r2SCAN meta-GGA gives the (11-20) surface of barium osmium fluoride (BaOsF6) (space group R-3m, no. 166) (d_slab = 3.8 Å) a magnetization M of 0.25 Bohr magnetons per atom. DFT (PBEsol) gives Ba2HgO2Br2 (space group C2/m, no. 12) a formation enthalpy of -2.08 eV per atom. r2SCAN meta-GGA predicts that Si on the Ge site (site 3 of 5) in titanium zinc germanide (Ti4ZnGe7) (space group I-4m2, no. 119) (with 3.57% silicon) has a cell length a of 3.652 angstrom, a c lattice constant of 28.47 angstrom, an average distance from the dopant site to its 8 nearest neighbors of 2.639 angstrom and an atomic volume change ΔΩ/Ω0 of -0.354 %. DFT (PBEsol) predicts that Pt on the Ir site in A15 V3Ir (with 12.5% platinum) has a D(E) averaged from about 0.4 eV below to about 0.4 eV above EF of 0.861 states/eV per atom. HSE06 hybrid DFT gives the (100) surface of SrPdZnSn2 intermetallic (space group P4/nmm, no. 129) (d_slab = 6.8 Å) a work function φ of 3.87 eV. r2SCAN meta-GGA gives Mo on the Nb site (3-fold site) in Nb4AlC3 MAX phase (with 12.5% molybdenum) a D(E) averaged from about 0.4 eV below to about 0.4 eV above EF of 0.356 states/eV per atom. HSE06 hybrid DFT gives nickel tin antimonide (Ni2Sn2Sb) (space group P21/m, no. 11) (remark: doubtful: it includes the strain energy of another functional's geometry) a formation enthalpy of -0.14 eV per atom. HSE06 hybrid DFT predicts that a neutral Se vacancy in Pb4S3Se (space group P-1) (32-atom cell, from the pure elements) (remark: doubtful: it includes the strain energy of another functional's geometry) has a defect formation enthalpy ΔHf of 2.46 eV. r2SCAN meta-GGA predicts that Na on the Ca site (20-fold site) in Ca3Pd2Au7 intermetallic (space group C2/m, no. 12) (substituted fraction x = 1/9) has a substitution energy of 1.46 eV. r2SCAN meta-GGA predicts that Pb5SnS5Se (space group P3m1, no. 156) has a cell length a of 4.230 angstrom and a c lattice constant of 20.75 angstrom. optB88-vdW predicts that the (101) surface of Mg2Au3Bi (space group P4/mmm) (9.5 Å film) has a calculated bandgap energy of 0.00 eV. DFT (PBEsol) predicts that a neutral Ba vacancy in NaBa4CuC2O10 (space group I-42m) (36-atom cell, from the pure elements) has a defect formation enthalpy ΔHf of 7.75 eV.